With PBEsol, we obtain for BaSb₂Al₂O₇ (R32, rhombohedral) (uniaxial ε_[112̄0] = +2.4%, ε_⊥ = 0) a low-frequency dielectric constant of 9.3.
With r2SCAN, we obtain for MoPt₂Zn (P4/mmm, tetragonal) a formation energy of -0.47 eV per atom.
Calculations on wurtzite InSb with B3PW91 (remark: doubtful: the run may have ended in a false, metastable or unconverged electronic or spin state) yield a calculated band gap of 0.00 eV. Measurements on InSb (ZnS type, F-43m) find a band gap of 0.17 eV (298 K).
Calculations on HfTeSe (C2/m, monoclinic) with PET-OMat-S (machine-learned potential) (remark: doubtful: it includes the strain energy of another functional's geometry) yield a formation energy of -1.08 eV per atom.